Calculated properties

| compound | symmetry | case | functional | remark | DOS near E_F (about ±0.4 eV) [states/eV per atom] |
|---|---|---|---|---|---|
| InMgCa | P31m, no. 157 | neutral vacant magnesium site (Va_Mg), 27-atom cell | HSEsol | - | 0.517 |
| InAlAu2Ti2 | Amm2, no. 38 | - | SG4 | doubtful: the average over energy may be far from the value at the Fermi level itself, and can even change the other way | 0.869 |